{"formula": "V6MnCo", "sg": "P4/mmm", "case": "Ga on the Co site (Ga_Co), substituted fraction x = 1/4", "xc": "v2-sregTM", "density of states within about 0.4 eV of the Fermi level [states/eV per atom]": 0.993}
{"formula": "Ti3Mo2", "case": "(0001) film, about 9 Å thick ({111} on the underlying cubic axes)", "xc": "PBEsol", "lattice constant a [Å]": 4.455, "mean distance to the nearest neighbour [Å]": 2.592, "height between the outermost atoms [Å]": 7.718}
{"formula": "vacancy-ordered double perovskite Rb2ZrCl6", "sg": "Fm-3m", "case": "neutral Rb vacancy, 36-atom cell", "xc": "r2SCAN", "largest spin moment on one atom [μB]": 0.041}
{"formula": "YbHg", "sg": "Pm-3m", "case": "neutral Hg interstitial, 32-atom cell", "xc": "r2SCAN", "remark": "doubtful: the average over energy may be far from the value at the Fermi level itself, and can even change the other way", "density of states within about 0.4 eV of the Fermi level [states/eV per atom]": 4.743}
{"formula": "SnSi15", "sg": "P3m1", "xc": "GFN1-xTB (tight binding)", "density of states within about 0.4 eV of the Fermi level [states/eV per atom]": 0.130}
{"formula": "Sc3Mn2CuPb3", "sg": "Amm2", "xc": "r2SCAN", "net magnetic moment [μB/atom]": 0.8}
{"formula": "VWMo2Si8", "sg": "Cmm2", "xc": "HSE06", "remark": "doubtful: it includes the strain energy of another functional's geometry", "formation energy [eV/atom]": -0.5}
{"formula": "(101)-oriented Sm2Ti2O5S2 surface", "sg": "I4/mmm", "case": "thickness t = 7.5 Å", "xc": "PBEsol", "surface energy [J/m2]": 0.9}
{"formula": "IrRh2Ni2Al5", "sg": "R3m", "xc": "LDA", "density of states within about 0.4 eV of the Fermi level [states/eV per atom]": 0.400}
{"formula": "LaIr2SnSb", "sg": "Cmme", "xc": "r2SCAN", "density of states within about 0.4 eV of the Fermi level [states/eV per atom]": 0.577}
{"formula": "Pd3Cd4", "sg": "Immm", "xc": "PET-OMat-S (machine-learned potential)", "volume [Å³/atom]": 18}
{"formula": "NbW3S7Te", "sg": "P3m1", "xc": "r2SCAN+D3(BJ)-ATM+SOC", "density of states within about 0.4 eV of the Fermi level [states/eV per atom]": 0.219}
{"formula": "(110)-oriented NaAgC2 surface", "sg": "P4/mmm", "case": "thickness t = 10.5 Å", "xc": "HSE06", "surface energy [J/m2]": 0.2}
{"formula": "Ta2Ti3C5", "sg": "R-3m", "case": "neutral C monovacancy (VC) (next to 3 Ta and 3 Ti), simulation box of 40 atoms", "xc": "r2SCAN+SOC", "density of states within about 0.4 eV of the Fermi level [states/eV per atom]": 0.252}
{"formula": "Y4AuAg3", "sg": "P4/mmm", "case": "neutral Ag self-interstitial (Ag_i), 32-atom supercell, referenced to the pure elements", "xc": "r2SCAN", "remark": "doubtful", "formation energy [eV]": 1.6}
{"formula": "GaAl5As5Sb", "sg": "P3m1", "case": "P on the Sb site (PSb), substituted fraction x = 1/4", "xc": "r2SCAN", "substitution energy [eV]": -1.2}